Task: estimate the DFT (r2SCAN) result for ZnTe (space group F-43m) doped with 5.6×10²⁰ cm⁻³ As occupying 3.12% of the Te sublattice (r2SCAN+rVV10 cell dimensions of the dopant-free crystal, periodic dopants in the neutral charge state, local point group -43m) (remark: not checked against measurements).
Answer: mean NN distance dNN of As 2.400 angstrom, As displacement from the substitutional site 0.00 angstrom and avg. NN bond length of the replaced host atom (undoped) 2.633 angstrom